Simulation summary

We ran r2SCAN+rVV10 on MnOF2·2H2O (C2/m) and found that its theoretical density is 3.01 g/cm^3 and its crystal binding energy relative to isolated atoms is 3.92 eV per atom. When RhO2H (P213) is calculated with r2SCAN+D4, the magnetic moment per atom is 0.00 Bohr magnetons per atom. We ran HSE06 hybrid DFT on matlockite-type BaClF and found that its computed bandgap is 6.83 eV. We ran r2SCAN meta-GGA on U2Rh6B (Fm-3m) and found that its magnetic moment per atom is 0.19 Bohr magnetons per atom. We ran r2SCAN meta-GGA on SrCuF4 (Cmc21) and found that its spin polarisation of the current along its most favourable direction is 0.0 %, its maximal altermagnetic spin-splitting energy is 0.00 eV, its mean altermagnetic band splitting is 0.000 eV and its stabilization energy of the best altermagnetic state over the best non-altermagnetic state is -19.3 meV per magnetic atom. When K2AgPtO4 (Cmmm) is calculated with r2SCAN meta-GGA, the magnetic moment per atom is 0.00 Bohr magnetons per atom. When Rb2Ni2F9 (Cm) is calculated with r2SCAN+U, the atomic volume is 15.2 Å³/atom. When PrBe2Si2 (I4/mmm) is calculated with DFT (PBE), the theoretical density is 4.52 g/cm^3, the energy relative to competing phases is 48 meV atom⁻¹ and the DOS at EF is 0.38 per eV per atom. When NaLa3CdO6 (R-3c) (compare: mixture) is calculated with LDA against the same mixture, the formation energy with respect to competing phases (LDA) is 29 meV atom⁻¹. When MgV2O3 (Immm) is calculated with r2SCAN+U, the magnetic moment per atom is 0.00 Bohr magnetons per atom. We ran r2SCAN meta-GGA on CaNi2Si2 (I4/mmm) and found that its modulus of rigidity is 63 GPa and its E-modulus is 159 GPa. When CaO4H4(O2) (P-1) (without spin polarization) is calculated with r2SCAN meta-GGA, the theoretical density is 1.91 g/cm^3 and the crystal binding energy relative to isolated atoms is 3.52 eV per atom. When CaO4H4(O2) (α, monoclinic) is measured, the density is 2.553 g/cm³ (X-ray density). When BaFeCoAs2 (I-4m2) is calculated with r2SCAN meta-GGA, the heat of formation is -0.64 eV per atom. We ran DFT (PBE) on Hf2CuAuGa2 (P-4m2) and found that its theoretical density is 10.92 g/cm^3, its energy relative to competing phases is 73 meV atom⁻¹, its crystal binding energy relative to isolated atoms is 4.49 eV per atom and its DOS at EF is 0.072 per eV per atom. When ZnRu2O4 (Fd-3m) is calculated with r2SCAN meta-GGA, the atomic volume is 11.0 Å³/atom. When HfPt2Zn (Fm-3m) is calculated with r2SCAN meta-GGA, the magnetic moment per atom is 0.00 Bohr magnetons per atom.